Simulation summary

| Compound | Symmetry | System | Method | Remark | Result |
|---|---|---|---|---|---|
| zinc blende Ge$_{0.5}$Si$_{0.5}$ | - | strontium on the germanium site (Sr$_{\mathrm{Ge}}$) | r2SCAN | - | unpaired electrons (charge 0) 0.0; unpaired electrons (charge -1) 1; unpaired electrons (charge -2) 0.0; local moment on the Sr atom (charge -1, in its PAW sphere) 0.06 μB |
| a-InZnO (In:Zn = 1:1) | - | O atom (bonded to 3 In and 1 Zn; 2.72 Å from the defect) at interstitial H (charge +1; as a hydroxyl; nearest metals In at 2.3 Å, Zn at 2.5 Å, In at 2.6 Å, In at 2.6 Å and In at 2.9 Å) | r2SCAN | such values missed their lab check; a learned potential made the glass | quadrupole coupling C_Q of ¹⁷O 1.54 MHz; field-gradient asymmetry η 0.19 |
| TaSi2 | P6222 | 0.2 at.% excess Ta | PBEsol + transition-state theory with r²SCAN vibrations | the same calculation in r2SCAN missed its lab check on diffusion in compounds; a lower path may exist | Arrhenius activation energy at 300 °C of the net-transport (not tracer) diffusivity of Ta (in the basal plane) 2.28 eV; log10 of the net-transport (not tracer) diffusivity of Ta in cm²/s at 100 °C (in the basal plane) -35.4; log10 of the net-transport (not tracer) diffusivity of Ta in cm²/s at 300 °C (in the basal plane) -24.6; log10 of the net-transport (not tracer) diffusivity of Ta in cm²/s at 400 °C (in the basal plane) -21.6 |
| bare Ru(0001) | - | one impact of a neutral 15 eV Ar atom, incident along the normal, aimed at a point 0.1 Å from the highest Ru atom, on a line that passes 0.10 Å from Ru at the top and 1.48 Å from Ru 2.0 Å below the top, slab at 0 K, depths below the host's highest atom, negative above it | r²SCAN molecular dynamics | one trajectory, not a mean | gain in potential energy (at 1.3 fs) -0.03 eV; gain in potential energy (at 8.9 fs) -0.04 eV; gain in potential energy (at 16.6 fs) 0.07 eV; gain in potential energy (at 24.3 fs) 1.03 eV; gain in potential energy (at 34.9 fs) 11.46 eV; gain in potential energy (at 54.8 fs) 6.07 eV |